Compound & System & Functional & Remark & Activation energy Ea (reference: reactants adsorbed separately) [eV] \\
\hline
reaction Ru(EtCp)2* + H* → Ru(EtCp)* + EtCpH* on Ru(0001) precovered with 10.1 H per nm² & 1.59 nm² cell, EtCpH: 1-ethylcyclopentadiene & r2SCAN+rVV10//rev-vdW-DF2 & the same calculation in rev-vdW-DF2 missed its lab check on clean surfaces' barriers; the search may have missed a lower arrangement of the layer; the path may rise further; only an estimate, as no saddle converged & 1.12 \\
the reaction CH3NCH2* + O* → CH3NCH* + OH* on Mo(111) & - & rev-vdW-DF2 & this method missed its lab check & 1.03 \\